DFT results

crystal & space group & case & functional & remark & result \\
\hline
monoclinic ZrO2 & P21/c & H_{i} defect, charge +1, atom: Zr with 7 O at 2.04 to 2.25 Å, 2.7 Å from the defect & r²SCAN ΔSCF & such values missed their lab check, which had only other elements & Zr 3d binding energy shift with respect to the pristine bulk 0.36 eV; initial-state contribution to the Zr 3d core-level shift relative to the perfect crystal 0.35 eV; final-state term of the Zr 3d CLS (referenced to the defect-free bulk) 0.01 eV \\
Hf0.5Zr0.5O2 (orthorhombic, (100) orientation) on SiO2 (amorphous) & - & Zr atom (bonded to 6 O at 2.03 to 2.23 Å; 2.5 Å from the defect's centre; 1.0 Å into the orthorhombic Hf0.5Zr0.5O2 from the interface) at an O vacancy (charge 0; 0.3 Å into the orthorhombic Hf0.5Zr0.5O2 from the interface) in a stack & PBEsol ΔSCF on HSE06 geometries & atoms' shifts narrowly missed their lab check; one small model of the interface; the alloy is an ordered stand-in & core-level Zr 3d binding-energy shift (relative to the mean line inside the orthorhombic Hf0.5Zr0.5O2 without the defect) -0.12 eV; initial-state part of the Zr 3d shift (relative to the mean line inside the orthorhombic Hf0.5Zr0.5O2 without the defect) -0.22 eV; final-state (screening) component of the Zr 3d binding-energy shift with respect to the mean peak position inside the orthorhombic Hf0.5Zr0.5O2 without the defect 0.10 eV \\
amorphous Al2O3 with an amorphous ZrO2 overlayer & - & Zr atom (bonded to 5 O at 2.04 to 2.48 Å; 2.5 Å from the defect's centre; 2.0 Å into the amorphous ZrO2 from the interface) at an O vacancy (charge 0; 3.1 Å into the amorphous ZrO2 from the interface) in a stack & PBEsol ΔSCF on HSE06 geometries & atoms' shifts narrowly missed their lab check; one small model of the interface; includes a wider rearrangement of the stack & Zr 3d BE shift (reference: mean peak position inside the amorphous ZrO2, defect absent) -1.24 eV; Zr 3d initial-state shift with respect to the average binding energy in the interior of the amorphous ZrO2 without the defect -0.68 eV; ΔBE(Zr 3d), final-state component, w.r.t. avg. BE inside defect-free a-ZrO2 -0.56 eV \\
zircon-type ZrSiO4 & - & Va_{Zr}-Va_{O} pair, charge -2, atom: Zr with 7 O at 1.98 to 2.44 Å, 2.3 Å from the defect & PBEsol ΔSCF on r²SCAN geometries & such values missed their lab check, which had only other elements & Zr 3d binding energy shift with respect to the pristine bulk -0.36 eV \\